The (110) surface of Ba2Ir3O8 [C2/m] was studied in r²SCAN+rVV10, where its surface energy γ equals 0.9 J/m².
Within r2SCAN meta-GGA, the (210) surface of TiNbTc2 [Fm-3m] is found to have a surface energy γ of 3.1 J/m².
Within r²SCAN+rVV10, the (001) surface of monoclinic K2HfF6 (potassium hafnium fluoride) [C2/c, #15] is found to have a surface energy γ of 0.5 J/m².
Within r²SCAN+rVV10, the (101) surface of Fe5B6 [Cmmm] is found to have a surface energy γ of 2.3 J/m².
Within r²SCAN+rVV10, the (11-21) surface of SrRh3Ge2 [P6/mmm] is found to have a surface energy γ of 1.7 J/m².
The (110) surface of orthorhombic Mo4N3 (molybdenum nitride) [Imm2, #44] was studied in r2SCAN meta-GGA, where its surface energy γ equals 2.5 J/m².
The (221) surface of CsCl-type NiGa (nonmagnetic calculation) was studied in DFT-LDA, where its surface energy γ equals 1.6 J/m².
Within r2SCAN meta-GGA, the (311) surface of orthorhombic Zr-Ga compound Zr2Ga3 [Fdd2, #43] is found to have a surface energy γ of 1.8 J/m².
Within r2SCAN meta-GGA, the (100) surface of V5Si4 [Pnma] is found to have a surface energy γ of 2.1 J/m².
Within r2SCAN meta-GGA, the (110) surface of Sc3HfSi8 [Pmm2] is found to have a surface energy γ of 1.4 J/m².
Within r2SCAN meta-GGA, the (105) surface of ThCr2Si2-type YIr2Si2 is found to have a surface energy γ of 1.9 J/m².
The (001) surface of orthorhombic Ni4B3 (nickel boride) [Pnma, #62] (nonmagnetic calculation) was studied in GGA-PBEsol, where its surface energy γ equals 2.7 J/m².
Within r2SCAN meta-GGA, the (120) surface of orthorhombic Zr2O (zirconium oxide) [Pbcn, #60] is found to have a surface energy γ of 2.0 J/m².
The (010) surface of RuSi15C16 [Cm] was studied in r2SCAN meta-GGA, where its surface energy γ equals 2.6 J/m².
The (102) surface of monoclinic NdCuS2 (neodymium copper sulfide) [P21/c, #14] was studied in r²SCAN+rVV10, where its surface energy γ equals 0.7 J/m².
Within r2SCAN meta-GGA, the (201) surface of tetragonal Zr3Si2 (zirconium silicide) [P4/mbm, #127] is found to have a surface energy γ of 2.0 J/m².